Calculated properties

- the gas-phase reaction Ni(dmap)2 + H2O → Ni(OH)(dmap) + Hdmap, dmap: 1-dimethylamino-2-propoxo: PBE0-D3(BJ) (remark: a ground state's spin is unsure) magnitude of the imaginary frequency at the transition state 424 cm^-1, TS O-H bond distance (cleaving bond) 1.295 angstrom, TS Ni-O bond distance (cleaving bond) 2.151 angstrom, O···H separation in the TS structure for the nascent bond 1.128 angstrom, Ni···O separation in the TS structure for the nascent bond 2.111 angstrom
- gas-phase reaction Nb(NtBu)(NEt2)3 + HF → Nb(NtBu)F(NEt2)2 + HNEt2: PBE0-D3(BJ) magnitude of the imaginary frequency at the transition state 263 cm^-1, TS F-H bond distance (cleaving bond) 1.106 angstrom, TS Nb-N bond distance (cleaving bond) 2.145 angstrom, N···H separation in the TS structure for the nascent bond 1.315 angstrom, Nb···F separation in the TS structure for the nascent bond 2.732 angstrom